Computed values

Calculations on orthorhombic CsP [#19] with r2SCAN+rVV10 yield a magnetization M of 0.00 μ_B/atom.

With r2SCAN+rVV10, we obtain for cubic CsPbCl3 a magnetization M of 0.00 μ_B/atom.

With r2SCAN+rVV10, we obtain for Cd2At2IO9(IO3) [P21] a magnetization M of 0.00 μ_B/atom.

Calculations on rhombohedral MgGe3Te4 [#160] with DFT (r2SCAN) yield a magnetization M of 0.00 μ_B/atom.

With r2SCAN+rVV10, we obtain for hexagonal NbSCl [#186] a magnetization M of 0.00 μ_B/atom.

With DFT (r2SCAN), we obtain for orthorhombic ThIrC2 [#38] a magnetization M of 0.00 μ_B/atom.

With r2SCAN+rVV10, we obtain for orthorhombic Rb2PdSe2 [#71] a magnetization M of 0.00 μ_B/atom.

With r2SCAN+rVV10, we obtain for trigonal Y2SeI2 [#164] a magnetization M of 0.00 μ_B/atom.

With DFT (r2SCAN), we obtain for hexagonal CaAuAs [#189] a magnetization M of 0.00 μ_B/atom.

With rev-vdW-DF2, we obtain for cubic In2ZrCl6 [#225] a magnetization M of 0.00 μ_B/atom.

Calculations on orthorhombic CsLuZnTe3 [#63] with r2SCAN+rVV10 yield a magnetization M of 0.00 μ_B/atom.

With optB86b-vdW, we obtain for InBO2 [P21] a magnetization M of 0.00 μ_B/atom.

With r2SCAN+rVV10, we obtain for monoclinic TiO(SeO3) [#14] a magnetization M of 0.00 μ_B/atom.

Calculations on trigonal Cd5Te4I2 [#164] with optB86b-vdW yield a magnetization M of 0.00 μ_B/atom.

With DFT (PBEsol), we obtain for monoclinic Ba2Ge3Te [#11] a magnetization M of 0.00 μ_B/atom.

Calculations on orthorhombic Na2CuP [#63] with DFT (r2SCAN) yield a magnetization M of 0.00 μ_B/atom.

Calculations on SrAu2Bi2 [P21/m] with DFT (PBE) yield a magnetization M of 0.00 μ_B/atom.

Calculations on orthorhombic CaZnSi2 [#63] with DFT (LDA) yield a magnetization M of 0.00 μ_B/atom.

Calculations on trigonal KLi3Se2 [#164] with r2SCAN+rVV10 yield a magnetization M of 0.00 μ_B/atom.

Calculations on hexagonal LuN6 [#176] with DFT (r2SCAN) yield a magnetization M of 0.00 μ_B/atom.

Calculations on Tl2HfCl6 [Fm-3m] with r2SCAN+rVV10 yield a magnetization M of 0.00 μ_B/atom.

With r2SCAN+rVV10, we obtain for orthorhombic Ra3SnS4 [#36] a magnetization M of 0.00 μ_B/atom.

Calculations on tetragonal Zr5F16 [#126] with DFT (r2SCAN) yield a magnetization M of 0.00 μ_B/atom.

Calculations on cubic Re3As7 [#229] with DFT (r2SCAN) yield a magnetization M of 0.00 μ_B/atom.